Simulation summary

According to r²SCAN, MnBAsO (Pmc21) (remark: doubtful: it includes the strain energy of another functional's geometry) has a formation energy from the elements of -0.8 eV atom⁻¹.

At the MS-PBEl level, C₁₇H₁₅NO₄ (P1) shows a computed Eg (direct) of 2.689 eV.